Crystal & Space group & Case & Theory & Remark & Result \\
\hline
rhombohedral LaAlO3 & R-3c & (10-10)-plane biaxial strain: +1.6% & GGA-PBEsol & without LO-TO splitting & highest Γ-point phonon frequency 730 cm⁻¹ \\
CoSi2Al6 & P-62m & - & GGA-PBEsol & - & bulk modulus 106 GPa \\
BaBi2ZrO6 & R-3 & - & r²SCAN & without LO-TO splitting & highest Γ-point phonon frequency 635 cm⁻¹ \\
Sc8Zr2MgZn & I4/mmm & - & r2SCAN+SOC & - & atomic volume 23 Å³ per atom \\
YNb2Al4 & I4/mmm & - & TPSS & - & formation energy per atom -0.4 eV per atom \\
LaMg2Zn2 & C2/m & - & GGA-PBEsol & without LO-TO splitting & highest Γ-point phonon frequency 244 cm⁻¹ \\
CsK2LiCl4 & Cmmm & - & HSE & - & atomic volume 30 Å³ per atom \\
Li2BaCaSb2 & P-3m1 & - & r²SCAN & - & lowest zone-center optical phonon frequency (negative if imaginary) 71.16 cm⁻¹ \\
RbK3S2 & P-4m2 & - & GGA-PBEsol & - & hole conductivity effective mass (directional harmonic mean) 2.681 m_0; Hill-averaged shear modulus GH 9.24 GPa; VRH Young's modulus 24.00 GPa; c11 31.86 GPa; c12 15.55 GPa \\
Li4Sr3SnSiN6 & Cm & - & r²SCAN & - & theoretical density 4.320 g cm⁻³; average distance from each atom to its closest neighbor 2.032 angstrom; cell length a 6.161 angstrom; b-axis length 10.21 angstrom; unit-cell parameter c 6.382 angstrom; angle β between the conventional lattice vectors a and c 92.61 degrees \\
TiAl3-type NbGa3 & - & uniaxial strain ε = -0.8% along [001] & GGA-PBEsol & - & strain-induced change in total energy 0.794 meV/atom; uniaxial stress (tension positive) -2.084 GPa \\
CaCu & Cmcm & - & WC & - & DOS near EF (about ±0.2 eV) 0.538 states/eV per atom; average vF 5.440 10⁵ m/s \\